rMS-RPBEl run on Al3Ir (0001) (P63/mmc, No. 194), 11.6 Å film finished: surface energy = 1.58 J/m²
DFT-LDA run on ZrNaS2 (11-20) (R-3m, No. 166), 5.4 Å film (remark: doubtful: it includes the strain energy of another functional's geometry) finished: surface energy = 0.95 J/m²
HSE run on half-Heusler BiNiZr (110), 4.4 Å film (remark: doubtful: it includes the strain energy of another functional's geometry) finished: surface energy = 1.18 J/m²
DFT-LDA run on V11Co (Immm), (001) surface, 18.4 Å film (remark: doubtful: it includes the strain energy of another functional's geometry) finished: surface energy = 3.11 J/m²
MACE-MPA-0 (machine-learned potential) run on Y3Cu2Zn4 (C2/m), (001) surface, 7.6 Å film finished: surface energy = 0.93 J/m²
DFT-LDA run on Sr3Si2As4 (001) (C2/c, No. 15), 6.2 Å film (remark: doubtful: it includes the strain energy of another functional's geometry) finished: surface energy = 0.57 J/m²
r²SCAN run on PtW4Ta5 (110) (P4/mmm, No. 123), 6.9 Å film finished: surface energy = 2.93 J/m²
HSE run on CoCuAl (P21/m), (100) surface, 3.8 Å film (remark: doubtful: it includes the strain energy of another functional's geometry) finished: surface energy = 1.74 J/m²
GGA-PBEsol run on AlIn2As3 (10-10) (P63mc, No. 186), 7.3 Å film finished: surface energy = 0.51 J/m²
HSE run on PdTi2Si2 (100) (P4/mbm, No. 127), 6.2 Å film (remark: doubtful: it includes the strain energy of another functional's geometry) finished: surface energy = 2.18 J/m²
GGA-PBEsol run on beta-sodium borohydride (001) (P42/nmc, No. 137), 11.6 Å film finished: surface energy = 0.16 J/m²
PET-OMAD-S (machine-learned potential) run on Sc2Te3 (scandium(III) telluride) (Fddd, No. 70), (001) facet, 12.2 Å film finished: surface energy = 0.39 J/m²